{"compound": "ZrMoTe8", "space_group": "P422", "method": "PET-OMat-S (machine-learned potential)", "bulk modulus [GPa]": 26}
{"compound": "Sr2ZnTeO6", "space_group": "Fm-3m", "method": "MACE-MPA-0 (machine-learned potential)", "bulk modulus [GPa]": 120}
{"compound": "magnesium metasilicate", "space_group": "C2/m", "method": "rigid-ion Morse (force field)", "bulk modulus [GPa]": 145, "lab value": "MgSiO3 (ilmenite): bulk modulus 212 GPa (isothermal)"}
{"compound": "GeSiO4", "space_group": "C2221", "method": "MACE-MPA-0 (machine-learned potential)", "bulk modulus [GPa]": 17}